Computed values

Formula, Symmetry, Theory, Cell volume per atom [A^3/atom]
SrPdH6, R-3m, rMS-RPBEl, 11.0